NbOBr2 (C2, #5); HSE06 hybrid DFT; calculated minimum direct band gap: 1.95 eV
K2Li4S3 (I4/mmm, #139); r2SCAN meta-GGA; net spin moment: 0.00 μB/atom
HoLuS3 (R3c); HSE06 hybrid DFT (remark: 4f levels left out); calculated minimum direct band gap: 3.65 eV
Tl3AsO4 (P-43m, #215); r2SCAN meta-GGA; enthalpy of formation: -1.04 eV/atom
NaCuO (P4/mmm); HSE06 hybrid DFT; bulk modulus calculated with the HSE06 hybrid functional: 63 GPa; G_HSE06: 37 GPa; Young's modulus E from the HSE06 hybrid functional: 92 GPa
CaNiIn3 (Pnma, #62); r2SCAN meta-GGA; atomic volume: 22.2 Å³/atom
LiSr2RhH4 (I4/mmm); r2SCAN meta-GGA; atomic volume: 14.1 Å³/atom
Cr2Be3B (P63/mmc, #194), NM calculation; r2SCAN meta-GGA; enthalpy of formation: -0.21 eV/atom
NbZnGa2 (I-4m2); r2SCAN meta-GGA; net spin moment: 0.00 μB/atom
ScGaI6 (R3, #146); r2SCAN+rVV10; atomic volume: 37.0 Å³/atom
GdWB2 (Pnma, #62); r2SCAN meta-GGA; bulk modulus B_0: 191 GPa
LaPdO3 (Pnma); r2SCAN meta-GGA; ρ: 7.49 g/cm^3; energy relative to competing phases: 41 meV atom⁻¹; E_coh: 5.46 eV/atom; D(E_F): 0.35 per eV per atom
RbKO (Pnma, #62); r2SCAN meta-GGA; calculated VBM–CBM gap: 2.86 eV
K2NaCuCl6 (Fm-3m); r2SCAN+rVV10; net spin moment: 0.00 μB/atom
CaRuRh2Si2 (Imma, #74); r2SCAN meta-GGA; net spin moment: 0.00 μB/atom
Ac2MnPdO6 (Fm-3m, #225); r2SCAN+U; largest atomic magnetic moment: 3.62 μ_B; magnetization: 0.00 T; ferromagnetic stabilization energy relative to the lowest competing magnetic order: -95.2 meV per magnetic atom
YAgSb2 (P4/nmm); r2SCAN meta-GGA; G-modulus: 32 GPa; Young's modulus E: 84 GPa
Na2CuSb (F-43m, #216); HSE06 hybrid DFT; enthalpy of formation: -0.26 eV/atom
Mn3Fe8AlS16 (P-4m2, #115); r2SCAN meta-GGA; ρ: 3.73 g/cm^3; energy relative to competing phases: 64 meV atom⁻¹; E_coh: 4.17 eV/atom; D(E_F): 0.32 per eV per atom
CsNbI4Cl2 (C2); HSEsol; calculated minimum direct band gap: 1.34 eV; ρ: 3.92 g/cm^3
CsMnBr3 (Pm-3m, #221); r2SCAN+U+rVV10; enthalpy of formation: -1.62 eV/atom
K4Ta3NbO12 (R-3m, #166), compare: mixture; DFT (PBE); E_g (PBE): 3.24 eV
Cs2ZrWN4 (I-4, #82); r2SCAN meta-GGA; ρ: 5.74 g/cm^3; energy relative to competing phases: -40 meV atom⁻¹; E_coh: 5.27 eV/atom
Rh2BiSb (P21/m, #11), NM calculation; r2SCAN meta-GGA; ρ: 11.10 g/cm^3; E_coh: 4.29 eV/atom; D(E_F): 0.43 per eV per atom